Simulation summary

[HSE06 hybrid DFT] SbAsO4 in Pnma, No. 62: theoretical minimum vertical gap between the valence and conduction bands = 4.76 eV, theoretical electronic band gap Eg with SOC included = 4.59 eV, mass density = 4.36 g/cc, energy relative to competing phases = 19 meV per atom
[HSE06+D3] PdZrCl8 in P2: net magnetic moment μ = 0.00 μB/atom
[r²SCAN+rVV10] LiAcSb2Se in I4/mmm, No. 139: E_form = -1.24 eV/atom
[r2SCAN meta-GGA] SrIn2Sn in P4/mmm, No. 123: flat-surface absorptance averaged over the solar spectrum = 20 %, plasmonic figure of merit −ε′/ε″ at 532 nm = 1.32, reflectance at 532 nm = 76 %, visible light transmittance of a film 10 nm thick = 25 %, polarised reflectance contrast ΔR at 532 nm = 1 points
[GGA-PBEsol] Li2MoO4·H2O in P21: net magnetic moment μ = 0.00 μB/atom
[r²SCAN+rVV10] Cs2NaNbS4 in I-42m, No. 121: net magnetic moment μ = 0.00 μB/atom
[r2SCAN meta-GGA] Co4BeGaSi2 in P4/mmm, No. 123: modulus of rigidity (G) = 120 GPa, elastic modulus (E) = 307 GPa
[r2SCAN meta-GGA] RbNaO in P4/nmm, No. 129: average volume per atom = 17.8 A^3/atom